A pair made of a fluorine atom occupying a carbon lattice site and a vanadium atom occupying a silicon lattice site in 4H-SiC (space group P6_3mc, No. 186) (4H phase, S = 3/2 center at the Si h site and C k site, net charge -1 e, local symmetry close to Cs) was studied in r2SCAN on HSE06 geometries, where its net spin on all the C atoms equals 0.23 electrons, its net spin on all the F atoms equals 0.07 electrons, its net spin on all the Si atoms equals 0.53 electrons and its net spin on all the V atoms equals 2.17 electrons. Within rev-vdW-DF2, Ir(MeCp)(chd) adsorbed on Ir(211) precovered with 1.6 (MeCp) per nm² (1.82 nm² cell, chd: 1,3-cyclohexadiene) (remark: an adsorbate's ring lies on the surface, and has nearly left its metal) is found to have a shortest bond from adsorbate Ir to surface Ir of 2.58 Å, a shortest bond from adsorbate C to surface Ir of 2.10 Å, a longest C-C bond length within the adsorbate of 1.55 Å and a longest Ir-C bond length within the adsorbate of 2.19 Å. Within rev-vdW-DF2, an ordered monolayer of the phosphonic acid C11H25O4P (R-PO(OH)2 → RPO3H* + ½ H2, R = 11-hydroxyundecyl) on Rh(111) (clean surface) (packing density 4.6 molecules/nm², 2 per supercell) is found to have a number of gauche bonds in the tails of 0 per cell, a mean number of bonds to the surface of 2 per molecule and a mean bond length from the molecule's O to the surface's Rh of 2.12 Å. diffusion of the pair of substitutional Si and a vacancy on Al sites along the Σ3 (112)[1-10] symmetric tilt grain boundary in CsCl-type RhAl was studied in RPBE (remark: not checked against measurements), where its segregation energy from the same defect in bulk RhAl (negative if bound) equals 0.03 eV. A neutral Si atom on Sb's site in InSb(110) clean surface (1.80 nm² slab cell) was studied in HSE06-D3(BJ)//r2SCAN+rVV10 (remark: r2SCAN+rVV10 missed its lab check; its electronic state is in doubt), where its segregation energy from the sixth atomic layer to the top atomic layer (negative if favourable) equals 0.04 eV, its segregation energy from the sixth atomic layer to the second atomic layer (negative if favourable) equals -0.02 eV, its segregation energy from the sixth atomic layer to the third atomic layer (negative if favourable) equals 0.04 eV and its segregation energy from the sixth atomic layer to the fourth atomic layer (negative if favourable) equals -0.02 eV. The etch step (*O)2SiF2 + ClF3(g) → (*O)SiF3 + *OClF2 (ClF3 breaking the Si-O back bond; once the site has reacted with 1 HF) on a-SiO2 surface at a coverage of 4.1 F nm⁻² (site: Si, initial bonds: F 1.56 Å, F 1.57 Å, O 1.60 Å, O 1.60 Å, bond broken: 1.60 Å, cell area: 1.45 nm²) was studied in RPBE//r2SCAN+rVV10 (remark: not checked against measurements; one patch of a glass that a learned potential made; one site of one small amorphous model; the surface is metastable, as it has a lower form), where its adsorption energy before reaction (negative if bound) equals 0.31 eV, its reaction energy (from the separated reactants to the product) equals 0.32 eV and its reaction energy (from the separated reactants to the product, at the best site found) equals -0.05 eV. A pair made of a magnesium atom occupying a gallium lattice site and a zinc atom occupying a gallium lattice site (Mg_Ga–Zn_Ga) in wurtzite GaN (net magnetization 1 μB (q = -1), 0 μB (q = -2)) was studied in DD-r2SCAN (remark: the pair isn't bound at some charges), where its mass-weighted displacement ΔQ between the charge states (-1/-2) equals 1.61 amu^½ Å and its largest displacement of an atom between the charge states (-1/-2) equals 0.11 Å. CH2CCH adsorbed on Al-terminated Ni2Al3(10-11) was studied in RPBE//rev-vdW-DF2 (remark: the same calculation in rev-vdW-DF2 missed its lab check), where its formation energy (against CH4(g) and H2(g)) equals 3.41 eV. Within r2SCAN with semicore states, an O atom (bonded to 1 Ga and 3 Zn at 1.82 to 2.07 Å) in amorphous GaZnO_x (Ga/Zn = 1/5) (non-defective cell, melt-quench realization 5) (remark: such values missed their lab check; a learned potential made the glass) is found to have a quadrupole coupling C_Q of ¹⁷O of -2.92 MHz. non-polar orthorhombic (Pbcn) HfO2 with Ba on 6.25% of the cation sites and Mo on 6.25% of the cation sites (stress-free, one quasi-random Hf28Ba2Mo2O64 cell) was studied in DFT (r2SCAN) (remark: not checked against measurements), where its shortest edge of the pseudocubic cell equals 4.960 Å, its middle edge of the pseudocubic cell equals 5.225 Å and its longest edge of the pseudocubic cell equals 5.750 Å. Within r2SCAN-D4//ωB97X-D3(BJ), the gas-phase ion-pair formation e⁻ + MnCp(CO)(N2) → MnCp(CO)⁻ + N2⁺ + e⁻ (remark: not checked against measurements; a ground state's spin is unsure) is found to have a thermochemical threshold energy at 0 K of 15.48 eV. Within transition-state theory on r2SCAN+rVV10 with rev-vdW-DF2's prefactor, a single P adatom on bare Ti-terminated TiN(111) (remark: this method missed its lab check on barriers; the program warned about an electronic state; the slab's magnetism may be an artefact) is found to have a rate per path of hopping in the easiest direction (25 °C) of 3.7e+08 s⁻¹, a rate per path of hopping in the easiest direction (100 °C) of 2.7e+09 s⁻¹, a rate per path of hopping in the easiest direction (250 °C) of 2.6e+10 s⁻¹ and a rate per path of hopping in the easiest direction (400 °C) of 9.1e+10 s⁻¹.